DFT results

SbS₂ (C2/m, No. 12) was studied in r2SCAN+rVV10, where its Fröhlich polaron coupling constant αe of conduction-band electrons equals 2.32, its large electron polaron binding energy equals 42.8 meV, its Fröhlich polaron coupling constant αh of valence-band holes equals 1.59, its large hole polaron binding energy equals 29.3 meV, its effective mass of the large hole polaron equals 0.483 m₀ and its ⟨ħω_LO⟩ equals 19 meV.

Within r2SCAN+rVV10, zinc-blende gallium monophosphide (F4̄3m, No. 216) is found to have a Fröhlich polaron coupling constant αe of conduction-band electrons of 0.18, a large electron polaron binding energy of 9.0 meV, an electron large-polaron effective mass of 0.323 m₀, a Fröhlich polaron coupling constant αh of valence-band holes of 0.21, a large hole polaron binding energy of 10.3 meV and an effective mass of the large hole polaron of 0.447 m₀.

HfSnO₄ (Cmmm, No. 65) was studied in r2SCAN+rVV10, where its Fröhlich polaron coupling constant αe of conduction-band electrons equals 1.47, its large electron polaron binding energy equals 113.3 meV, its electron large-polaron effective mass equals 0.479 m₀, its Fröhlich polaron coupling constant αh of valence-band holes equals 3.22, its large hole polaron binding energy equals 255.0 meV and its effective mass of the large hole polaron equals 3.518 m₀.

Sr₂ZnN₂ (I4/mmm, No. 139) was studied in r2SCAN, where its Fröhlich polaron coupling constant αe of conduction-band electrons equals 1.33, its large electron polaron binding energy equals 61.1 meV, its electron large-polaron effective mass equals 0.481 m₀, its Fröhlich polaron coupling constant αh of valence-band holes equals 2.16, its large hole polaron binding energy equals 103.8 meV and its effective mass of the large hole polaron equals 2.134 m₀.